Calculated properties

Bi2ZrWO8 (space group C2), +1.2% equibiaxial strain in (010) by DFT-PBE (remark: doubtful) → electron effective mass 0.80 m_e
ScVAs2 (space group R-3m), +1.6% equibiaxial strain in (0001) by DFT-PBEsol → magnetic moment 0.42 μB/atom